First-principles data

With PBE0-D3(BJ)//ωB97X-D3(BJ), we obtain for the gas-phase DEA reaction LaH2(NH2) + e⁻ → LaH(NH2) + H⁻ (remark: not checked against measurements) a thermochemical threshold energy at 0 K of 2.23 eV.
Calculations on the gas-phase ion-pair formation e⁻ + CuCp(CO) → Cu(CO)⁺ + Cp⁻ + e⁻ with B2GP-PLYP-D3(BJ)//ωB97X-D3(BJ) (remark: not checked against measurements) yield a thermochemical threshold energy at 0 K of 8.83 eV.
Calculations on the N⁺ + CH2C⁻ ion-pair channel of gas-phase CH2CN under electron impact (parent molecule: cyanomethyl radical) with ωB97M-V//ωB97X-D3(BJ) (remark: not checked against measurements) yield a thermochemical threshold energy at 0 K of 20.48 eV.
With ωB97M-V//ωB97X-D3(BJ), we obtain for ion-pair production in the gas phase (e + SnH2(NH2) → SnH(NH2)⁺ + H⁻ + e) (remark: not checked against measurements) a thermochemical threshold energy at 0 K of 9.21 eV.
Calculations on the gas-phase ion-pair formation e⁻ + Cu(OH)(Me-amd) → Cu(OH)⁻ + Me-amd⁺ (rearranged) + e⁻ (Me-amd: N,N'-dimethylacetamidinato) with r²SCAN-D4//ωB97X-D3(BJ) (remark: not checked against measurements) yield a thermochemical threshold energy at 0 K of 10.05 eV.
Calculations on the gas-phase dissociative ionization e⁻ + cod → C8H11 (SMILES [CH]1/C=C\CC/C=C\C1) + H⁺ + 2 e⁻ (parent molecule: 1,5-cyclooctadiene) with CCSD(T)//ωB97X-D3(BJ) yield a thermochemical threshold energy at 0 K of 17.24 eV.
Calculations on the gas-phase dissociative ionization e⁻ + HfF2(OH) → HfF2⁺ + OH + 2 e⁻ with B2GP-PLYP-D3(BJ)//ωB97X-D3(BJ) (remark: not checked against measurements) yield a thermochemical threshold energy at 0 K of 13.25 eV.
With PBE0-D3(BJ)//ωB97X-D3(BJ), we obtain for the gas-phase dissociative electron attachment e⁻ + SiH3(tBu) → SiH3 + tBu⁻ (remark: not checked against measurements) a thermochemical threshold energy at 0 K of 3.37 eV.
Calculations on the reaction N2H(g) + e⁻ → NH⁻(g) + N(g) (parent molecule: diazenyl radical) with PBE0-D3(BJ)//ωB97X-D3(BJ) (remark: not checked against measurements; the neutral has a lower form) yield a thermochemical threshold energy at 0 K of 5.81 eV.
With CCSD(T)//ωB97X-D3(BJ), we obtain for the gas-phase ion-pair formation e⁻ + BH2(vinyl) → BH2⁺ + C2H3⁻ + e⁻ (remark: not checked against measurements) a thermochemical threshold energy at 0 K of 12.53 eV.
With B2GP-PLYP-D3(BJ)//ωB97X-D3(BJ), we obtain for the gas-phase dissociative electron attachment e⁻ + CI3 → CI2⁻ + I (remark: not checked against measurements) a thermochemical threshold energy at 0 K of -0.21 eV.
With B2GP-PLYP-D3(BJ)//ωB97X-D3(BJ), we obtain for the gas-phase reaction e + TiOI2 → TiOI + I⁺ + 2e (remark: not checked against measurements; includes a large, rough spin-orbit shift) a thermochemical threshold energy at 0 K of 13.57 eV.
With ωB97M-V//ωB97X-D3(BJ), we obtain for the gas-phase dissociative ionization e⁻ + Ti(NHMe)4 → Ti(NHMe)3 + NHMe⁺ (rearranged) + 2 e⁻ (remark: not checked against measurements) a thermochemical threshold energy at 0 K of 9.30 eV.
With B2GP-PLYP-D3(BJ)//ωB97X-D3(BJ), we obtain for the reaction ZrH2F2(g) + e⁻ → ZrHF2⁻(g) + H(g) (remark: not checked against measurements) a thermochemical threshold energy at 0 K of 2.25 eV.
With CCSD(T)//ωB97X-D3(BJ), we obtain for the gas-phase dissociative electron attachment e⁻ + TeH(tBu) → Te(tBu) + H⁻ (remark: not checked against measurements) a thermochemical threshold energy at 0 K of 2.01 eV.
With ωB97M-V//ωB97X-D3(BJ), we obtain for the electron-induced heterolytic dissociation InH2(AsH3) → InH2⁻ + AsH3⁺ in the gas phase (remark: not checked against measurements) a thermochemical threshold energy at 0 K of 8.58 eV.
With B2GP-PLYP-D3(BJ)//ωB97X-D3(BJ), we obtain for the gas-phase dissociative ionization e⁻ + Hf(OMe) → Hf⁺ + OCH3 + 2 e⁻ (remark: not checked against measurements; an atom's spin-orbit lowering may be too small) a thermochemical threshold energy at 0 K of 11.80 eV.
Calculations on the gas-phase dissociative electron attachment e⁻ + Rh(acac)(CO) → Rh(CO) + acac⁻ (acac: acetylacetonato) with r²SCAN-D4//ωB97X-D3(BJ) (remark: not checked against measurements) yield a thermochemical threshold energy at 0 K of 0.98 eV.
With CCSD(T)//ωB97X-D3(BJ), we obtain for the gas-phase dissociative ionization e⁻ + CH2OH → HCHO⁺ + H + 2 e⁻ (parent molecule: hydroxymethyl radical) (remark: not checked against measurements) a thermochemical threshold energy at 0 K of 12.06 eV.
Calculations on the gas-phase dissociative ionization e⁻ + WOCl4(SMe2) → WOCl4 + Me2S⁺ + 2 e⁻ with r²SCAN-D4//ωB97X-D3(BJ) (remark: not checked against measurements) yield a thermochemical threshold energy at 0 K of 9.06 eV.
Calculations on the gas-phase dissociative electron attachment e⁻ + SiH3(CH2SiMe3) → SiH3⁻ + CH2SiMe3 with r²SCAN-D4//ωB97X-D3(BJ) (remark: not checked against measurements) yield a thermochemical threshold energy at 0 K of 2.17 eV.
Calculations on the gas-phase ion-pair formation e⁻ + NbO(OMe) → NbO⁺ + OCH3⁻ + e⁻ with ωB97M-V//ωB97X-D3(BJ) (remark: not checked against measurements) yield a thermochemical threshold energy at 0 K of 9.68 eV.
Calculations on the gas-phase dissociative ionization e⁻ + Al(NEt2) → Al⁺ + NEt2 + 2 e⁻ with PBE0-D3(BJ)//ωB97X-D3(BJ) (remark: not checked against measurements) yield a thermochemical threshold energy at 0 K of 9.64 eV.
Calculations on the gas-phase dissociative ionization e⁻ + Ga(OH)2 → Ga(OH)⁺ + OH + 2 e⁻ with r²SCAN-D4//ωB97X-D3(BJ) (remark: not checked against measurements) yield a thermochemical threshold energy at 0 K of 11.77 eV.